DFT results

Task: estimate the WC result for LaIn$_{2}$BiTe$_{4}$ (P2/m, monoclinic) ((001)-plane biaxial strain: +3.6%, cell clamped out of plane).
Answer: calculated band gap 0.00 eV

Task: estimate the DFT-PBEsol result for TiMo$_{2}$Ru (I4/mmm, tetragonal).
Answer: calculated band gap 0.00 eV

Q: What does HSEsol give for BaSrAuGa (R3m, rhombohedral) (at the lattice parameters of BaSrIrGa)?
A: The calculated band gap is 0.00 eV.

Task: estimate the evGW@r²SCAN result for AlBN2 (Pc) (+0.5% uniaxial strain along [001]).
Answer: calculated band gap 4.55 eV

Measurements on unstrained InN (zincblende, F-43m) find a band gap of 0.61 eV (direct).
Q: What does HSE12s give for zinc-blende InN ((110)-plane biaxial strain: -4.5%, cell clamped out of plane)?
A: The calculated band gap is 0.94 eV.

Q: What does optB88-vdW give for YSc$_{3}$In$_{4}$ (I4/mmm, tetragonal)?
A: The calculated band gap is 0.00 eV.

Task: estimate the DSH result for K2NaLiTe2 (P-4m2).
Answer: calculated band gap 3.94 eV

Q: What does DFT (r2SCAN) give for ZrNbMoN$_{3}$ (P6$_{3}$22, hexagonal)?
A: The calculated band gap is 0.00 eV.

Task: estimate the hybrid DFT (HSE06) result for TaNbRh$_{4}$Al$_{6}$ (I4/mmm, tetragonal).
Answer: calculated band gap 0.00 eV

Q: What does PBE0 give for AlZn$_{2}$SbSO$_{5}$ (P1, triclinic)?
A: The calculated band gap is 3.11 eV.

Q: What does DD-PBE0 give for ordered Sn$_{0.25}$Ge$_{0.75}$S$_{2}$ (P1, triclinic)?
A: The calculated band gap is 3.40 eV.

Task: estimate the HSEsol result for Ta$_{5}$Mn (P4/mmm, tetragonal).
Answer: calculated band gap 0.00 eV

Task: estimate the DFT (LDA) result for B1 TiC (ε = +2% along [111], all other strain components zero).
Answer: calculated band gap 0.00 eV

Task: estimate the DFT-PBEsol result for La$_{7}$In (Fm-3m, cubic) (ε_[110] = +1.5%, uniaxial).
Answer: calculated band gap 0.00 eV

Q: What does mBEEF give for NiIr7 (Fm-3m)?
A: The calculated band gap is 0.00 eV.

Task: estimate the HSE12s result for RuPtNi2Ge2 (P4mm).
Answer: calculated band gap 0.00 eV

Q: What does hybrid DFT (HSE06) give for In$_{3}$GaP$_{3}$As (Pm, monoclinic)?
A: The calculated band gap is 1.19 eV.

Task: estimate the hybrid DFT (HSE06) result for Pb2SiGe3 (Imm2) (on the lattice of Sn2SiGe3).
Answer: calculated band gap 0.00 eV

Task: estimate the revM06 result for AgCN (R3m, rhombohedral).
Answer: calculated band gap 6.45 eV

Task: estimate the hybrid DFT (HSE06) result for Sn$_{2}$TiS$_{3}$Se$_{3}$ (P3m1, trigonal).
Answer: calculated band gap 1.04 eV

Q: What does DFT (r2SCAN) give for Ba$_{2}$HfTiRh$_{2}$P$_{4}$ (C222, orthorhombic)?
A: The calculated band gap is 0.00 eV.

Q: What does hybrid DFT (HSE06) give for PbZn3S4 (I-42m)?
A: The calculated band gap is 2.16 eV.

Q: What does hybrid DFT (HSE06) give for GaAlB$_{2}$N$_{4}$ (R3m, rhombohedral) ((0001) in-plane biaxial strain of +1%)?
A: The calculated band gap is 4.10 eV.

Task: estimate the GW (G0W0 from PBE) result for Pb4CdS5 (R-3m) (on the lattice of Pb4CdSe5).
Answer: calculated band gap 0.99 eV